First-principles data

According to ωB97M-V//ωB97X-D3(BJ), gaseous Ge(NMe2)2 (name: bis(dimethylamido)germanium) has a N 2p share of the orbital emptied by vertical ionization of 70 %, a H 1s share of the orbital emptied by vertical ionization of 16 %, a Ge 4s share of the orbital emptied by vertical ionization of 4 % and a root-mean-square radius of the orbital emptied by vertical ionization of 2.2 Å. According to DD-RSH-CAM, interstitial copper in B20 ruthenium monosilicide (remark: a lower state may be missing; a further charge may be stable; this method missed its lab check) has a highest stable charge of 1 e and a lowest stable charge of 0.00 e. At the ωB97M-V//r2SCAN+rVV10 level, hexafluoroacetylacetone (enol) adsorbed on bare monoclinic HfO2(-111) (coverage 0.76 per nm², reacted: split into C5HO2F6 (on Hf) and H (on O), 1 O-H bond opened) (remark: not checked against measurements; other products may be lower) shows a reactive adsorption energy from the gas (negative if exothermic) of -3.09 eV. According to optB88-vdW//rev-vdW-DF2, CH3CHNCH3 adsorbed on Al/Ni-terminated NiAl(110) (remark: the same calculation in rev-vdW-DF2 missed its lab check on binding energies) has a harmonic free energy of adsorption at 10 Pa (200 °C) of 0.18 eV, a harmonic free energy of adsorption at 10 Pa (300 °C) of 0.42 eV and a harmonic free energy of adsorption at 10 Pa (400 °C) of 0.66 eV. According to r2SCAN-D4//ωB97X-D3(BJ), the gas-phase reaction HfI4 + cyclo[OSiH2OSiH2OSiH2OSiH2] → Hf(OSiH2OSiH2OSiH2OSiH2I)I3 (second reactant: a molecular model of a siloxane ring of four Si; surface modeled: silica) (remark: not checked against measurements; the new group bends back onto the metal, which a surface may not allow; the bond is only partly broken in the product) has a reaction enthalpy at 298 K of 16.1 kJ/mol. At the r2SCAN-D4//ωB97X-D3(BJ) level, electron-impact ion-pair formation from gas-phase BOCl$_{2}$ giving BOCl⁺ and Cl⁻ (remark: not checked against measurements) shows a thermochemical threshold energy at 0 K of 9.98 eV. At the unimolecular rate theory on ωB97M-V//PBE0-D3(BJ) level, gaseous WO3 (at 10 Pa with 100 Pa N$_{2}$ as the bath gas) (remark: this method missed its lab check on main-group rates; the fastest channel needs a change of spin, so may be far slower; spin-contaminated) shows a log10 of an upper bound on the total one-step unimolecular decomposition rate in s⁻¹ (100 °C) of -66.1, a log10 of an upper bound on the total one-step unimolecular decomposition rate in s⁻¹ (200 °C) of -49.4, a log10 of an upper bound on the total one-step unimolecular decomposition rate in s⁻¹ (300 °C) of -38.5 and a log10 of an upper bound on the total one-step unimolecular decomposition rate in s⁻¹ (400 °C) of -31.0. According to HSE06-D3(BJ)//r2SCAN+rVV10, the reaction O-H* + WCl5 → O-WCl4* + HCl at a full inhibitor layer of (dimethylamino)trimethylsilane (bound by SiMe3(NMe2) + H* → SiC3H9* + C2H7N; 2.8 per nm²) on a-SiO$_{2}$ with an OH site density of 4.1 sites/nm² (supercell area of 1.45 nm²) (remark: not checked against measurements; one patch of a glass that a learned potential made; the slab has a lower form) has a transition-state energy (relative to the separated reactants) of 1.62 eV, an activation barrier (from the adsorbed state) of 2.34 eV, a shift of the transition-state energy by the inhibitor (inhibited less uninhibited surface, each at its best site) of 2.18 eV, a reaction energy (from the separated reactants to the adsorbed products) of 1.01 eV and a reaction energy (from the separated reactants to the separated products) of 0.24 eV. According to rev-vdW-DF2, the band of the antisymmetric deformation of GeH3 bonded to Si (2 modes per cell) at the reacting site after the step GeH4(g) → GeH3* + H* (at the two atoms of one dimer (bare Si and bare Si)) on clean Si0.5Ge0.5(001)-2×1 (2.5 nm² cell) (remark: the product may have lower forms) has a harmonic wavenumber (intensity-weighted mean) of 845 cm-1. At the transition-state theory on optB88-vdW//r2SCAN+rVV10 level, the reaction AlCl3 → AlCl2* + Cl* at a full inhibitor layer of aniline (bound by aniline → C6H6N* + ½ H2; 2.0 per nm²), less one molecule per cell, on bare W(110) surface (in-plane cell area 1.48 nm², pressure of the gas 10 Pa) (remark: not checked against measurements; with estimated vibrations) shows a log10 of the rate constant of the reaction from the adsorbed state in s⁻¹ (250 °C) of 12.5. According to r2SCAN molecular dynamics, the recoil ejection of SiHF from the surface of Si(100)-(2×1), with one H on each dimer atom, then modified (added HF: 0.8 per nm²) (kick along the outward normal to the group SiHF as a whole, which has 2 Si-Si bonds to the surface and whose Si lies 1.34 Å below the highest atom, 1.18 nm² cell at 0 K, one trajectory after a recoil of 6.135 eV) has a largest displacement in the slab (as the SiHF comes clear) of 0.55 Å. According to rev-vdW-DF2, HfN(100), Hf/N-terminated: C$_{2}$H$_{6}$* → 2 CH$_{3}$* (remark: this method missed its lab check; the program warned about an electronic state) has an activation barrier from the adsorbed reactant of 2.23 eV and an energy of the transition state relative to the gas-phase reactant of 1.93 eV.